DFT results

1. a 3-layer stack of BN in Ab Bc Cb stacking, sites lettered from the bottom, anions in capitals: rev-vdW-DF2 (remark: not checked against measurements) valence-band maximum (VBM) vs. vacuum above the slab -5.900 eV, E_CBM w.r.t. the vacuum above the top surface -1.700 eV